DFT results

YSi2 (I4/mmm) by OFR2 → formation energy from the elements -0.3 eV per atom
orthorhombic MgZn₄Se₄Te (Imm2) by DFT (PBEsol) → formation energy from the elements -0.7 eV per atom
monoclinic K₅AuCl₄ (C2/m) by PET-OMAD-S (machine-learned potential) → formation energy from the elements -1.6 eV per atom
orthorhombic Zr₃WSi₂ (Fmm2) by DFT (PBEsol) → formation energy from the elements -0.7 eV per atom